| formula | symmetry | system | functional | remark | ω$_{max}$(Γ) [cm^-1] |
|---|---|---|---|---|---|
| TiSnS$_4$ | P$\bar{3}$m1 | biaxially strained by +2.4% in the (0001) plane | DFT (LDA) | without LO-TO splitting | 359 |